First-principles data

crystal & symmetry & system & method & remark & result \\
\hline
AlSbO4 & P3121 & - & DFT (PBEsol) & without LO-TO splitting & highest Γ-point phonon frequency 916 cm^-1 \\
PbLiCsF6 & P312, trigonal & - & HSE06 hybrid DFT & - & calculated direct gap Eg,dir 5.686 eV \\
stannite CuZn2InS4 & I-42m & +1.6% uniaxial strain along [110] & r2SCAN meta-GGA & - & lowest zone-center optical phonon frequency (negative if imaginary) 82.64 cm^-1 \\
Ni2CuIn & Pmmm & - & SevenNet-0 (machine-learned potential) & - & lowest zone-center optical phonon frequency (negative if imaginary) 95.34 cm^-1 \\
PbSnCa6NF & F-43m, cubic & - & HSE06 hybrid DFT & - & ΔEf -1.3 eV atom⁻¹ \\
B2Al2NAsP2 & C2 & - & SCAN & doubtful: it includes the strain energy of another functional's geometry & mixing enthalpy with respect to C2 B2Al2NP3 and C2 B2Al2NAs3 -17.93 meV per atom \\
WCoPt & Imm2 & -2% uniaxial strain along [010] & PET-OMat-S (machine-learned potential) & without LO-TO splitting & highest Γ-point phonon frequency 214 cm^-1 \\
CrVO4-type VInO4 & - & [010]–[001] shear strain: +1.5% & SOGGA11-X & - & calculated direct gap Eg,dir 7.028 eV \\